Task: estimate the r2SCAN ΔSCF on r2SCAN+rVV10 geometries result for a surface Mo atom (bonded to O and 10 Mo, and to O of the adsorbate; 1.0 Å below the adsorbate-free surface's top heavy atom) beside reacted Hf(OtBu)4 (split into C12H27HfO3 (on O) and C4H9O (on Mo)) on Mo(110)-(2×1)-O (θ = 1/2, 3-fold hollow sites) (adsorbate coverage of 0.55 per nm²) (remark: its lab check passed, but had no case like this; other products may be lower).
Answer: binding energy of the Mo 3d5/2 photoemission line (zero at the Fermi level, calibrated using one measured line) 228.28 eV, XPS chemical shift of Mo 3d5/2 from the substrate component 0.38 eV, initial-state contribution to the Mo 3d5/2 core-level shift relative to the substrate peak 0.56 eV and final-state component of the Mo 3d5/2 CLS (referenced to the substrate line) -0.18 eV